Calculated properties

crystal	case	method	remark	result
reaction Ru(cymene)(tmm)* → Ru(tmm)* + cymene* on Ru(0001) precovered with 7.5 NH per nm²	1.59 nm² cell, cymene: p-cymene, tmm: trimethylenemethane	rev-vdW-DF2	this method missed its lab check on clean surfaces' barriers; the layer has a lower arrangement that the search missed; the path may rise further; only an estimate, as no saddle converged	reaction barrier measured from the adsorbed reactant 0.78 eV; E_TS relative to the gas-phase reactant -0.19 eV
reaction Ni(dmap)2* → Ni(dmap)* + dmap* on Ni/Si-terminated NiSi(111) precovered with 2.6 N(CH3)2 per nm²	1.54 nm² cell, dmap: 1-dimethylamino-2-propoxide	optB88-vdW//rev-vdW-DF2	the same calculation in rev-vdW-DF2 missed its lab check on clean surfaces' barriers; the layer rearranges into a higher form than its reference, and a lower one may exist	reaction barrier measured from the adsorbed reactant 0.15 eV